DFT results

compound; symmetry; functional; near-Fermi-level density of states (DOS, window half-width ≈ 0.2 eV) [states/eV per atom]
Zr3Ga2; P4/mbm, #127; DFT (r2SCAN); 1.052